Simulation summary

Measurements on BaSi2 (Pnma) find a band gap of 1.3 eV. Calculations on SrSi2-type barium disilicide with DFT-HSE06 yield a calculated largest gap near EF of 0.388 eV and a calculated ε(lowest unoccupied) − ε(highest occupied) of 0.388 eV. With WC, we obtain for Nb4N5 (space group No. 87) a density of states within about 0.4 eV of the Fermi energy of 0.248 states/eV per atom.